monoclinic GaAuAg2F6 (No. 12) by LDA → CBM effective mass 0.85 m₀
tetragonal CuCoTi4 (No. 123), on the lattice of Ti4CoAg by PBEsol+DMFT → maximum dynamically screened moment of a d shell in the paramagnetic state 0.350 μB, max. instantaneous d moment 1.681 μB, effective mass enhancement 1.367
tetragonal NiSr2H4 (No. 139) by SCAN+rVV10 → volume 14.0 Å³ per atom
trigonal InSe2 (No. 164) by MACE-MPA-0 (machine-learned potential) → volume 25.8 Å³ per atom